According to r2SCAN, YNi3Cu2 in P6/mmm has an optical reflectivity R at 450 nm of 54 %, an optical reflectivity R at 550 nm of 60 %, an optical reflectivity R at 633 nm of 66 % and an optical reflectivity R at 650 nm of 66 %.

According to r²SCAN+U, Fe3MnO5 in Cmcm, #63 has a valence-band separation Ev1 − Ev2 within the VBM spin channel of 0.00 eV.

At the r2SCAN level, Fe3NiRh12 in P4/mmm, #123 shows an average Bader volume of Fe of 9.8 Å^3, an average Bader volume of Ni of 10.3 Å^3 and an average Bader volume of Rh of 14.5 Å^3.

According to r²SCAN+rVV10, C7H4Ag2O6S in P-1, #2 has a conduction-band effective mass of 2.30 m_e.